DFT results

optB88-vdW predicts that the (101) face of tetragonal TaSn<sub>2</sub> (I4/mcm, #140) (6.5 Å thick film) (remark: doubtful: the cells may differ in a second way, such as a distortion that only some of them made, so their differences needn't come from the stated change) has a density of states N(E) averaged over approximately E<sub>F</sub> ± 0.2 eV of 0.689 states/eV per atom.
hybrid DFT (HSE06) predicts that a substitutional Sn impurity at the P site (SnP) in cubic Ag<sub>3</sub>PSe<sub>4</sub> (P-43n, #218) (substituted fraction x = 1/4) (remark: doubtful: it includes the strain energy of another functional's geometry) has an energy of substitution of 0.09 eV.
MS2 gives trigonal HfP<sub>2</sub>O<sub>6</sub>F<sub>2</sub> (P-3m1, #164) an electron effective mass of 0.99 m0.
DFT (LDA) gives the (101) surface of IrNi4 (I4/m) (9.0 Å film) a density of states N(E) averaged over approximately E<sub>F</sub> ± 0.2 eV of 1.984 states/eV per atom.